Simulation summary

[RPBE on rescaled r²SCAN geometries] MoN (space group Pnma, #62), interstitial O atom, O on the N site with the host atom pushed off it, p(O₂) = 1 bar, assuming no compound formation (remark: not checked against measurements; the defect's cell may have distorted, which slightly raises its energy; the lowest interstitial has a host atom off its site, which may take a high barrier to reach; in the undisturbed crystal it would dissolve less, bind to vacancies much more strongly and perhaps move faster): log₁₀ solubility of O (O/host atomic ratio) at 100 °C = -22.7, log₁₀ solubility of O (O/host atomic ratio) at 400 °C = -14.6, log₁₀ solubility of O (O/host atomic ratio) at 800 °C = -10.7